Calculated properties

According to r2SCAN on HSE06 geometries, a nearest-neighbor C_O–Ti_Hf pair in monoclinic HfO₂ (charge +1, spin 1/2, on the O site with 3 Hf at a mean 2.08 Å, about C1 symmetry, nucleus: Ti with 1 C at 1.96 Å and 6 O at 1.99 to 2.23 Å, part of the defect, 1.96 Å from the atom with the most spin) (remark: not checked against measurements; this charge is never the stable one) has a nuclear quadrupole coupling constant CQ of ⁴⁷Ti of -30.8 MHz. At the r2SCAN-D4//ωB97X-D3(BJ) level, the product complex of the gas-phase protolysis NiCp2 + CH3CH2OH → Ni(CH3CH2O)Cp + CpH (triplet) (remark: not checked against measurements) shows an enthalpy relative to the separated reactants at 298 K of 51.8 kJ/mol. At the r2SCAN meta-GGA level, a nearest-neighbor V_O–Hᵢ pair in C-type Y₂O₃ (charge +1, C1 symmetry, local vibrational mode: the 2nd highest of 3) (remark: the H fills the vacancy) shows a KE(defect H)/KE(mode) of 0.95 and a displacement angle θ relative to ⟨110⟩ (defect H) of 22 °. According to RPBE at r2SCAN's lattice, N on Al's site in wurtzite AlN [P63mc] (charge +1, Cs symmetry) has a mean N–N distance (defect N to 3 neighbours) of 1.506 angstrom. According to DD-PBE0 on HSE06 geometries, Sr on Hf's site next to Ta on Hf's site in HfZrO4 [Pc] (polar orthorhombic phase, Hf and Zr in alternate (001) planes, charge 0, spin 1/2, about C1 symmetry, nucleus: Sr with 8 O at 2.32 to 3.05 Å, part of the defect, 2.33 Å from the atom with the most spin) (remark: this charge is never the stable one; the sign means little, as η is near 1) has a nuclear quadrupole coupling constant of ⁸⁷Sr of -40.3 MHz. At the ωB97M-V//r2SCAN+rVV10 level, the reaction SiH3(g) + H* → SiH4(g) (abstraction by a radical) at a surface Si atom on H-terminated 3C-SiC(001)-(2×1) (1.52 nm² cell) (remark: not checked against measurements) shows an adsorption energy before reaction, E(adsorbed) − E(separated) of -0.28 eV, a reaction energy from separated reactants to separated products of -0.23 eV, a reaction energy from separated reactants to adsorbed products, before desorption of -0.38 eV and a ΔE_des of the gaseous product of 0.16 eV. According to HSE06 hybrid DFT, an O vacancy in amorphous In-Nb oxide (In:Nb = 5:1) (remark: a learned potential made the glass; not checked against measurements; the RPA puts such levels lower in energy; single trapped electrons weren't searched, and may be lower in hybrids; some of its traps are shallow in r2SCAN, and may ionise in a larger cell; at some sites another trap is over 1 eV lower) has a σ[ε(+2/0)], site-to-site of 0.44 eV and a site-to-site variation (standard deviation) of the +2/0 level, after any energetically favourable hop at each charge of 0.51 eV. At the CCSD(T)//ωB97X-D3(BJ) level, the gas-phase dissociative electron attachment e⁻ + Hf(NMe2)(OH)3 → Hf(NMe2)(OH)2 + OH⁻ (remark: not checked against measurements) shows a thermodynamic energy threshold E_thr at 0 K of 3.85 eV. At the HSE06 hybrid DFT level, a Si atom (bonded to 2 Si at 2.35 to 2.61 Å and 2 Ge at 2.40 to 2.48 Å; 2.0 Å from the defect's centre; 4.6 Å into the Si0.5Ge0.5 from the interface) at a Si vacancy (charge -2; 3.5 Å into the Si0.5Ge0.5 from the interface) in a stack of pseudomorphic Si0.5Ge0.5 on Si(001) (remark: one small model of the interface) shows a Si IAO charge (ground state) of -0.01 e. At the binary-encounter-Bethe (BEB) theory on G0W0 levels//ωB97X-D3(BJ) level, gaseous TaF3 (name: tantalum trifluoride) (remark: not checked against measurements) shows a maximum total electron-impact ionization cross section of 8.19 Å² and an electron impact energy at maximum σ_ion of 95 eV. At the harmonic transition-state theory on rev-vdW-DF2 level, surface decomposition of SiBr₂CH₃* to SiBrCH₃* + Br* on the Si termination of Mo₅Si₃(110) (remark: this method missed its lab check on barriers; the saddle is mainly another motion than the bond's breaking) shows a 200 °C forward rate constant, log10(k/s⁻¹) of 10.7, a 300 °C forward rate constant, log10(k/s⁻¹) of 11.0, a 400 °C forward rate constant, log10(k/s⁻¹) of 11.3 and a log10 kb (s⁻¹ per site, unit coverages) at 300 °C of 2.4. At the DFT (PBEsol) level, the band of the bend of OH bonded to two Al (the higher in wavenumber of 2 such; 2 modes per cell) at the reacting site before the step O-SiMe3* + TiCl4 → O-TiCl3* + SiMe3Cl (earlier: SiMe3(NMe2) binds at O-H and loses NMe2 as HNMe2) on hydroxyl-covered (0001) face of alpha-Al₂O₃ with 15.3 bridged OH groups/nm² (1.4 nm² cell) (remark: not checked against measurements) shows an IR band intensity per simulation cell (electric field along the surface normal) of 100 km/mol. At the harmonic transition-state theory on RPBE//rev-vdW-DF2 level, the reaction Si2H6* → 2 SiH3* on Si-terminated HfSi(210) (axes b < c < a) shows a log10 kb (s⁻¹ per site, unit coverages) at 300 °C of 8.0 and a log10 of the reaction probability per gas-surface collision at 300 °C of -1.5. At the HSE06 on r2SCAN geometries level, an O atom (bonded to 3 In and 1 Zn; to 3 In without the defect; 3.91 Å from the defect) at an O vacancy holding one H (charge +1; as H on metal; the missing O was bonded to 2 In and 2 Zn; nearest metals Zn at 1.5 Å, In at 2.2 Å, In at 2.3 Å, Zn at 2.3 Å and Zn at 3.4 Å) in non-crystalline In–Ga–Zn oxide with [In]:[Ga]:[Zn] = 3:1:1 (remark: such values missed their lab check; a learned potential made the glass; the sign means little, as η is near 1) shows a C_Q(¹⁷O) of -2.12 MHz. According to HISS, a nearest-neighbor Al_Si–C_Si pair in β-Si₃N₄ (net spin 1 μB at charge 0 and 0 μB at charge -1, in a metastable form at charge -1) (remark: this method missed its lab check) has an E(0/-1) - E_VBM of 2.22 eV and an E_CBM - E(0/-1) of 4.41 eV. According to r2SCAN ΔSCF on r2SCAN+rVV10 geometries, a C atom (bonded to N and 3 C) of intact adsorbed tBuNH2 on bare Rh(111) slab (coverage 1.01 per nm²) (remark: not checked against measurements) has an initial-state part of the C 1s shift (relative to C bonded to N and 3 C in gaseous tBuNH2, after adding the adsorbate-free surface's work function) of 1.97 eV. At the rev-vdW-DF2 level, 5-layer MoS₂ in AbA CaC BcB CbC BaB stacking (sites lettered from the bottom, anions in capitals) (remark: not checked against measurements; this method probably binds layers somewhat too strongly) shows an interlayer E_bind (per interface) of 22.68 meV Å⁻². At the PBEsol ΔSCF on r2SCAN+rVV10 geometries level, a surface Ge atom (bonded to 3 Ge, and to Si of the adsorbate; 0.4 Å below the adsorbate-free surface's top heavy atom) beside reacted SiH3Cl (split into SiH3 (on Ge) and Cl (on Ge)) on bare Ge(100), with buckled dimers (p(2×2)) (coverage 0.78 per nm²) (remark: its lab check passed, but had no case like this; a 3p hole stands in for the 3d one; other products may be lower) shows a BE(Ge 3d5/2) relative to E_vac of the surface prior to adsorption (single-line experimental calibration) of 33.86 eV and a XPS chemical shift of Ge 3d5/2 from the substrate component of 0.03 eV. At the HSE06 hybrid DFT level, Cr on Mg's site in MgO [Fm-3m] (net spin 3 μB at charge +1 and 4 μB at charge 0) shows an E(+1/0) - E_VBM of 4.47 eV and an E_CBM - E(+1/0) of 2.07 eV. According to DD-RSH-CAM, Se on O's site in rutile GeO2 [P42/mnm] (remark: this charge state isn't settled) has a nearest-neighbour Se–O distance, charge state +4 of 1.74 angstrom, a Δr(Se) from the lattice site, q = +4 of 1.27 angstrom, a nearest-neighbour Se–Ge distance, charge state +1 of 2.22 angstrom, a Δr(Se) from the lattice site, q = +1 of 0.23 angstrom, a nearest-neighbour Se–Ge distance, charge state 0 of 2.19 angstrom and a Δr(Se) from the lattice site, q = 0 of 0.44 angstrom. According to r2SCAN meta-GGA, a free-standing 2.04 nm diameter [100] nanowire of Ir [Fm-3m] (88 atoms per repeat) has a N(EF) of 1.08 states/(eV atom). At the PBEsol on HSE06 geometries level, a nearest-neighbor Hf_La–V_O pair in hexagonal La₂O₃ (charge -3, spin 1, on the O site with 4 La at a mean 2.39 Å, about Cs symmetry) (remark: the ground state is unsure) shows a net spin magnetization summed over all Hf sites of 0.13 electrons, a net spin magnetization summed over all La sites of 1.30 electrons and a net spin magnetization summed over all O sites of 0.57 electrons. At the r2SCAN meta-GGA level, an O atom (of a hydroxyl; neighbours In at 2.22 Å (which has 5 O), In at 2.30 Å (5 O), In at 2.44 Å (6 O); H at 0.975 Å; 0.98 Å from the defect) at two interstitial H from a split H2 (charge 0; as one H on metal and a hydroxyl; the metals nearest to either H are Zn at 1.7 Å, In at 2.1 Å, In at 2.6 Å, In at 2.8 Å and In at 2.9 Å) in non-crystalline In-Zn oxide of metal composition In:Zn = 2:1 (remark: not checked against measurements; a learned potential made the glass; with the core hole its sign may differ) shows an initial-state oxygen 1s core-electron binding energy minus its mean value in the film without defects of 1.04 eV and an O 1s binding energy shift in the initial-state approximation, relative to the same atom without the defect of 1.53 eV. According to r2SCAN meta-GGA, the Crᵢ defect in rhombohedral LiNbO₃ [R3c] (remark: a lower state may be missing; this charge state isn't settled) has a m_loc(Cr), q = +2, PAW-sphere projection of 2.17 μ_B.